Computed values

compound & symmetry & system & measured & method & result \\
\hline
Be1 Cu2 Sn1 Te4 & I-4 & -2.4% uniaxial strain along [100] & - & HISS & calculated band gap 1.16 eV \\
H1 I2 K1 & I4/mcm & +1.5% biaxial strain in the (001) plane & - & PET-OMat-S (machine-learned potential) & lowest optical phonon at the zone centre (negative if imaginary) 32.32 cm⁻¹ \\
P2 Ru2 Yb1 & I4/mmm & - & - & WC & density of states within about 0.2 eV of the Fermi level 0.766 states/eV per atom \\
WNb2Si2 & P4/mbm & - & - & PET-MAD-S 1.6 (machine-learned potential) & volume 15.2 Å³ per atom \\
Bi1 Mg4 N6 Sb1 & Cm & - & - & AM05 & volume 14.4 Å³ per atom \\
Mn1 O1 & Cmc2_1 & -3% biaxial strain in the (001) plane & unstrained Mn1 O1 (Fm-3m): ordered moment = 4.79 μB (for Mn) & vdW-DF-cx & largest spin moment on one atom 4.132 μB \\
NiAs-type AlAs & P63/mmc & +2.4% biaxial strain in the (0001) plane, other dimensions held & - & optB88-vdW & density of states within about 0.2 eV of the Fermi level 0.222 states/eV per atom; mean Fermi velocity 6.369 10⁵ m/s; energy relative to the unstrained cell 11.18 meV/atom; mean in-plane stress, positive in tension 3.754 GPa \\
Al1 F6 Pt1 & C2/m & on the lattice of PtInF6 & - & r2SCAN+rVV10 & mean distance to the nearest neighbour 1.896 Å; mean distance from the Al site to its 6 nearest neighbours 1.900 Å \\